Computed values

* tetragonal MgCu2In (space group P4/mmm): HSE density of states within about 0.2 eV of the Fermi energy 0.198 states/eV per atom, average Fermi velocity 12.06 10⁵ m/s, G_Hill 33.35 GPa, VRH Young's modulus 87.71 GPa, second-order elastic constant C11 154.0 GPa, second-order elastic constant C12 13.53 GPa
* tetragonal CaTi2Ir2 (space group I4/mmm), at 5 GPa: optB88-vdW density of states within about 0.2 eV of the Fermi energy 0.817 states/eV per atom
* NiTe (space group Cmcm), on the lattice of PtTe: r²SCAN density of states within about 0.2 eV of the Fermi energy 0.759 states/eV per atom, average Fermi velocity 4.115 10⁵ m/s, orientationally averaged unscreened plasma frequency 4.413 eV, product of resistivity and electron mean free path, averaged over directions 12.97 10⁻¹⁶ Ω m²
* BiTeO (space group I4/mmm): r2SCAN+D4 density of states within about 0.2 eV of the Fermi energy 0.084 states/eV per atom
* ZrCdGa2 (space group P4/mmm): MS2 density of states within about 0.2 eV of the Fermi energy 0.300 states/eV per atom, average Fermi velocity 7.725 10⁵ m/s
* tetragonal YTiS (space group P4/nmm): r2SCAN+SOC density of states within about 0.2 eV of the Fermi energy 0.428 states/eV per atom, largest local spin magnetic moment μ_spin 0.705 μ_B, magnitude of the largest atomic orbital magnetic moment 0.014 μ_B
* tetragonal FePdNi (space group I4mm): r²SCAN density of states within about 0.2 eV of the Fermi energy 0.689 states/eV per atom, average Fermi velocity 4.396 10⁵ m/s, DOS spin polarization near E_F -57.40 %, G_Hill 66.70 GPa, VRH Young's modulus 178.9 GPa, second-order elastic constant C11 285.4 GPa
* eta-Ti3N2 (space group R-3m): GGA-PBEsol density of states within about 0.2 eV of the Fermi energy 0.529 states/eV per atom, G_Hill 98.83 GPa, VRH Young's modulus 257.1 GPa, second-order elastic constant C11 415.1 GPa, second-order elastic constant C12 86.57 GPa, second-order elastic constant C13 127.2 GPa